Simulation summary

- (Sc, W):HfO$_{2}$, antipolar orthorhombic Pbca, Sc/(all cations) = 6.25%, W/(all cations) = 3.12%, stress-free, one quasi-random Hf29Sc2WO64 cell: r²SCAN+rVV10 average AIM (Bader) charge of Sc 2.14 e, average AIM (Bader) charge of Hf 2.73 e, average AIM (Bader) charge of W 3.15 e, average AIM (Bader) charge of O -1.35 e
- (Sc, Mo) co-doped monoclinic HfO$_{2}$ (P21/c) with 6.25% Sc and 3.12% Mo on the cation sites, stress-free, one quasi-random Hf29Sc2MoO64 cell: r²SCAN+rVV10 average AIM (Bader) charge of Sc 2.12 e, average AIM (Bader) charge of Hf 2.72 e, average AIM (Bader) charge of Mo 2.85 e, average AIM (Bader) charge of O -1.34 e